We ran PBEsol on tetragonal Ir1 Li2 Mg1 (P4/mmm) (remark: doubtful) and found that its electronic density of states near the Fermi level (within about 0.2 eV) is 0.448 states/eV per atom and its mean Fermi speed is 5.613 10⁵ m/s. When orthorhombic Cu1 Ta3 (Cmmm) (at p = 8 GPa) is calculated with r²SCAN, the volume is 15.9 Å^3/atom. When C4H2N4S4 (C2/c) (at 6 GPa) is calculated with rVV10 (remark: doubtful: two programs disagree under rVV10), the electron effective mass is 1.95 m_e. When monoclinic Ni8 Rh1 Ti2 (C2/m) is calculated with r²SCAN, the average nearest-neighbor distance at the 12-coordinate Ti site is 2.555 Å. We ran r²SCAN+rVV10 on rhombohedral Al1 Ga4 In1 N6 (R3) and found that its volume is 11.8 Å^3/atom. We ran PBEsol+DMFT on rhombohedral Fe1 Ni1 O6 Ti2 (R3) and found that its calculated bandgap energy is 2.19 eV. When tetragonal Hf1 O4 Ti1 (P-421m) is calculated with AM05, the calculated direct gap Eg,dir is 2.468 eV. We ran SOGGA on RbErS2 (R-3m) (at 2 GPa) and found that its total magnetic moment per atom is 0.75 μB/atom. We ran r²SCAN on In2GaP2As (Immm) (at 15 GPa) and found that its electronic density of states near the Fermi level (within about 0.2 eV) is 0.426 states/eV per atom. When orthorhombic Nb2 Si6 Ta1 (I212121) (I212121 ordering, 33% unlike pairs) is calculated with vdW-DF-cx, the electronic density of states near the Fermi level (within about 0.4 eV) is 0.315 states/eV per atom. We ran HSE03 on cubic N2 Rb1 V1 (Fd-3m) and found that its calculated bandgap energy is 1.10 eV. When Sr4MgZnSb4 (Cm) (+1.5% biaxial strain in the (001) plane) is calculated with mTASK, the calculated direct gap Eg,dir is 1.675 eV. We ran r²SCAN on VFeAs2 (Pmc21) and found that its volume is 14.8 Å^3/atom. When rhombohedral Pb7 S3 Se3 Te1 (R3m) is calculated with SevenNet-0 (machine-learned potential), the C44 is 33.22 GPa, the isotropic Poisson ratio (VRH) is 0.299, the aggregate compressional wave velocity VP is 3.048 km s⁻¹, the transverse elastic wave velocity in the polycrystal is 1.632 km s⁻¹ and the Debye temperature ΘD from the average sound velocity is 175.7 K. We ran PBEsol on monoclinic Ba2 O5 Sc2 (C2/m) and found that its calculated direct gap Eg,dir is 3.834 eV. We ran WC on cubic Nb1 Pt1 (Pm-3m) and found that its formation enthalpy is -0.28 eV atom⁻¹.